Q: What does r²SCAN+rVV10 give for C₁₂H₁₅ClO₃ (P-1, no. 2)?
A: The elastic constant C24 is 1.5 GPa, the elastic constant C25 is -1.0 GPa, the elastic constant C26 is -2.8 GPa, the elastic constant C34 is 1.5 GPa, the elastic constant C35 is 10.4 GPa and the elastic constant C36 is 2.6 GPa.

Task: estimate the r²SCAN+U result for CuCdZnF₆ (C2/c, no. 15).
Answer: average Bader volume of Cu 8.7 Å3, average Bader volume of Cd 14.5 Å3, average Bader volume of Zn 8.5 Å3 and average Bader volume of F 13.6 Å3

Task: estimate the r²SCAN result for CoNi (Pmmn).
Answer: electronic DOS at the Fermi energy 0.91 per eV per atom

Q: What does r²SCAN give for LaScZnAl (F-43m, no. 216)?
A: The absorption cross section per particle volume (C_abs/V) for a small sphere immersed in water, 400 to 700 nm is 13 μm²/μm³ and the absorption cross section per particle volume (C_abs/V) for a small sphere immersed in water, 700 to 1350 nm is 4.3 μm²/μm³.

Q: What does r²SCAN give for Mg₂RhIrO₈ (Cmmm, no. 65)?
A: The reflectance at 450 nm is 28 %, the reflectance at 550 nm is 41 %, the reflectance at 633 nm is 46 % and the reflectance at 650 nm is 45 %.

Task: estimate the r²SCAN result for Ti₅GaSb₃ (P6₃/mcm, no. 193).
Answer: size of the Sb NMR quadrupolar coupling CQ 105 MHz and highest nuclear quadrupole resonance frequency of antimony 29.6 MHz

Q: What does r²SCAN give for ZnIn14Sn (P4/mmm)?
A: The formation energy is 0.04 eV/atom.

Q: What does r²SCAN give for Pd₉Ga₂Bi (P4/mmm, no. 123)?
A: The number of 6s electrons per bismuth atom in filled states is 1.7, the band center ε_6s − EF of occupied Bi states is -11.13 eV, the number of 6p electrons per bismuth atom in filled states is 2.9 and the band center ε_6p − EF of occupied Bi states is -4.59 eV.